First-principles data

## Cd2BeS3 (space group P3m1)
DFT-PBEsol results
density: 4.335 g/cm³
mean distance to the nearest neighbour: 2.307 Å
lattice constant a: 3.867 Å
lattice constant c: 9.764 Å
mean distance from the Be site to its 4 nearest neighbours: 2.242 Å

## ordered Mg<sub>0.75</sub>Hg<sub>0.25</sub>O (space group Cm)
DFT-PBEsol results
density: 5.332 g/cm³
mean distance to the nearest neighbour: 1.998 Å
lattice constant a: 12.25 Å
lattice constant b: 3.316 Å
lattice constant c: 11.65 Å
β of the conventional cell: 117.3 °

## SnZnN<sub>2</sub> (space group P-6m2)
PBE+D3(BJ) results
density: 5.914 g/cm³
mean distance to the nearest neighbour: 1.994 Å
lattice constant a: 3.454 Å
lattice constant c: 5.764 Å
mean distance from the Sn site to its 3 nearest neighbours: 1.994 Å

## VSnBa<sub>2</sub>O<sub>6</sub> (space group P4/mmm)
DFT-PBE results
density: 6.626 g/cm³
mean distance to the nearest neighbour: 2.173 Å
lattice constant a: 5.764 Å
lattice constant c: 4.076 Å
mean distance from the Sn site to its 6 nearest neighbours: 2.083 Å